{"compound": "CFN", "space_group": "I4mm, #107", "system": "at 4 GPa", "method": "optB86b-vdW", "volume [Å³/atom]": 12.8}
{"compound": "MnFeCo3Ni3", "space_group": "P4mm", "method": "PET-OMat-S (machine-learned potential)", "volume [Å³/atom]": 11.1}
{"compound": "AuGeSb", "space_group": "F-43m, #216", "method": "MS2", "volume [Å³/atom]": 22.7}
{"compound": "Ga5As2Sb3", "space_group": "R3m", "system": "+0.75% biaxial strain in the (0001) plane", "method": "CHGNet 0.3.0 (machine-learned potential)", "volume [Å³/atom]": 27.5}
{"compound": "La4Pt2Pd2As3P", "space_group": "C2", "method": "DFT (PBEsol)", "volume [Å³/atom]": 21.4}
{"compound": "GaAl4As2Sb3", "space_group": "I-4m2, #119", "system": "-1.5% biaxial strain in the (001) plane", "method": "r2SCAN+D4", "volume [Å³/atom]": 26.0}
{"compound": "WFe3Si2", "space_group": "P4/mmm", "system": "at 12 GPa", "method": "SCAN+rVV10", "volume [Å³/atom]": 10.5}
{"compound": "Fe4PtNi5", "space_group": "C2/m, #12", "method": "SevenNet-0 (machine-learned potential)", "volume [Å³/atom]": 11.7}
{"compound": "Y2Pd6Al", "space_group": "C2/m, #12", "method": "DFT (PBEsol)", "volume [Å³/atom]": 17.4}
{"compound": "Au8In", "space_group": "I4/mmm, #139", "system": "-2.25% uniaxial strain along [110]", "method": "DFT (PBEsol)", "volume [Å³/atom]": 17.4}
{"compound": "GaH3", "space_group": "R-3c", "system": "at 10 GPa", "method": "PET-OMat-S (machine-learned potential)", "volume [Å³/atom]": 7.3}
{"compound": "ScAgCr2O8", "space_group": "I-4m2", "method": "hybrid DFT (HSE06)", "volume [Å³/atom]": 12.5}
{"compound": "YPd5Al4", "space_group": "P4/mmm, #123", "method": "HSE03", "volume [Å³/atom]": 15.5}
{"compound": "Mn2CrB6", "space_group": "P6/mmm", "method": "MACE-MPA-0 (machine-learned potential)", "volume [Å³/atom]": 7.3}
{"compound": "CdZn5Se4Te2", "space_group": "P31m, #157", "system": "+1.6% biaxial strain in the (0001) plane", "method": "DFT (PBEsol)", "volume [Å³/atom]": 25.7}
{"compound": "SrLa2S2F4", "space_group": "I4/mmm, #139", "method": "DFT (r2SCAN)", "volume [Å³/atom]": 18.1}